DFT results

single N-for-O substitution in a low-density model of amorphous InGaZnO4 at 5.24 g/cm³, oxygen site, original nearest neighbors: Ga 1.82 Å, Zn 1.90 Å, In 2.11 Å
functional: DD-PBE0
remark: a learned potential made the glass; not checked against measurements, and a related check on crystals missed; a single hole may be bound too weakly; one site in one model; includes a lasting rearrangement of the glass
charge-state transition level (0/−) under the CBM: 1.35 eV
acceptor ionization energy (0/−): 2.56 eV